Calculated properties

compound, symmetry, system, functional, remark, result
gaseous ZnH(NMe2), -, name: (dimethylamido)hydridozinc, G0W0@ωB97X-D3(BJ)//ωB97X-D3(BJ), not checked against measurements, "IE of occupied level 2, numbered from the top with degenerate levels merged 11.0 eV; IE of occupied level 3, numbered from the top with degenerate levels merged 12.1 eV; IE of occupied level 4, numbered from the top with degenerate levels merged 13.0 eV; IE of occupied level 5, numbered from the top with degenerate levels merged 13.6 eV; IE of occupied level 6, numbered from the top with degenerate levels merged 14.7 eV; IE of occupied level 7, numbered from the top with degenerate levels merged 15.2 eV"
free-standing (010) slab of antipolar orthorhombic (Pbca) HfO2 with 6 cation layers, -, "2 adsorbed HF per face per 50 Å² surface unit cell, indices based on a 10.0 × 5.2 × 5.0 Å unit cell", r2SCAN+rVV10, not checked against measurements, ⟨M–F⟩ bond length of 2-coordinated surface F atoms 2.13 Å; mean Bader charge of 2-coordinate fluorine at the surface -0.76 e; ⟨M–O⟩ bond length of 2-coordinated surface O atoms 1.98 Å; mean Bader charge of 2-coordinate oxygen at the surface -1.26 e; ⟨M–O⟩ bond length of 3-coordinated surface O atoms 2.10 Å; mean Bader charge of 3-coordinate oxygen at the surface -1.33 e
β-Si3N4(0001) with a mixed termination of 6.0 NH2 nm⁻² and 6.0 NH nm⁻², -, "etch step (*N)2(*NH)Si(CF3) + HCl(g) → (*N)2(*NH)SiCl + CHF3(g) (HCl replacing CF3), 1.50 nm² slab model", HSE06-D3(BJ)//r2SCAN+rVV10 with a CCSD(T) cluster correction, not checked against measurements; a proton is already shared or passed in the adsorbed state, E_ads = E(surface + reactant) − E(surface) − E(reactant) -0.93 eV
low-cristobalite SiO2(101) with 4.9 single silanol groups per square nanometre, -, "reaction O-H* + SbBr3 → O-SbBr2* + HBr (first ligand exchange), lateral cell area of 1.63 nm²", transition-state theory on HSE06-D3(BJ)//r2SCAN+rVV10, r2SCAN+rVV10 missed its lab check on barriers; a higher saddle may lie on the way; the products lie above the transition state, log10 of the gas-surface reaction rate in s⁻¹ per free site at a reactant gas pressure of 1 Torr and 100 °C 1.0; log10 of the gas-surface reaction rate in s⁻¹ per free site at a reactant gas pressure of 1 Torr and 200 °C 0.8; log10 of the gas-surface reaction rate in s⁻¹ per free site at a reactant gas pressure of 1 Torr and 300 °C 0.7; log10 of the gas-surface reaction rate in s⁻¹ per free site at a reactant gas pressure of 1 Torr and 400 °C 0.6; log10 of the rate constant in s⁻¹ from the adsorbed state at 100 °C 2.1; log10 of the rate constant in s⁻¹ from the adsorbed state at 200 °C 4.2
InGaZnO4, P2/m, "Ga on Zn's site next to a vacancy of In, with its cations ordered, on the In site with 6 O neighbours at a mean 2.19 Å, net spin 2 μB at charge +2 and 1 μB at charge +1", HSE, the same atoms are lower as another defect, trap level Et − Ev (2+/1+) 0.60 eV; trap depth Ec − Et (2+/1+) 2.42 eV
Au, Fm-3m, "Zr_Au at the 60° 1/2⟨110⟩ dislocation, 1/2⟨110⟩(111) slip system, dislocation line along ⟨110⟩, one defect every 8.7 Å along the dislocation", GGA-PBEsol, -, nearest-neighbor distance of Zr in the bulk 2.87 Å; Löwdin atomic charge on Zr (bulk) -0.11 e
pristine AlN (10-10) facet, -, "Ru atom (bonded to 9 C, and to Al of the surface) of intact adsorbed Ru(EtCp)2, θ = 0.59 nm⁻²", r2SCAN ΔSCF on r2SCAN+rVV10 geometries, "its lab check passed, but had no case like this; partly dissociated, with a bond stretched by over 18%; its calibration, in a metal, may not carry over; less sure for a transition metal in a compound", "Ru 3d5/2 core-level binding energy (CLBE, from the surface's pre-adsorption vacuum level, aligned to one measured peak) 285.03 eV"
cubic Y2O3, Ia-3, "titanium dopant on an yttrium site, 6-coordinate Y site, mean Y–O bond length 2.28 Å, spin-only moments 0 μB (charge +1) and 1 μB (charge 0)", HISS, such values missed their lab check, full width at half maximum of the emission band at 0 K for electron capture at charge +1 0.69 eV
vitreous ZrO2, -, "reaction Zr-O + HBr → Zr-Br + H-O of one molecule with one Zr-O bond, in the product, at one 2.01 Å Zr–O bond picked for a low product, with the attacked Zr bonded to 7 O, and the leaving O to 2 Zr at 146° to the bond", r2SCAN+rVV10, a learned potential made the glass; other bonds change too; the molecule falls apart with no barrier; the attacked bond doesn't fully break, Zr–O distance for the scissile bond (attacked to departing atom) 2.16 Å; distance of the molecule's bromine atom from the attacked zirconium atom 3.03 Å; distance d(Br–H) between the molecule's Br and the H being transferred 3.69 Å; distance of the transferred hydrogen atom from the leaving oxygen atom 0.97 Å
wurtzite ZnO, -, "lead dopant on a zinc site, ground-state configuration in each charge state", r²SCAN, not checked against measurements, "trap level Et − Ev (2+/1+) 0.06 eV; shift per unit pressure of the (+2/+1) defect level measured from the valence band edge, ET − EV -10 meV/GPa; rate of change with pressure of EC − ET for the (+2/+1) level 20 meV/GPa"
Re, P6_3/mmc, "freestanding 0.64-nm-diameter nanowire oriented along the [2-1-10] direction, 6 atoms in one repeat length", r²SCAN, -, Fermi-level DOS per atom 0.946 states/(eV atom)
β-Ga2O3, C2/m, "S on O's site, on the O site with 3 Ga neighbours at a mean 1.91 Å, net spin 0 μB at charge +2 and 1 μB at charge +1", DD-r2SCAN, "a lower electronic state was found; one charge is never the lowest (negative U); one vibration describes it poorly; from an extrapolated curve; such barriers missed their lab check, and real ones can be far lower", "electron capture barrier Eb (classical, CCD, initial charge state q = +2) 0.00 eV; non-radiative electron-capture barrier by Marcus theory, starting from charge state +2 0.00 eV"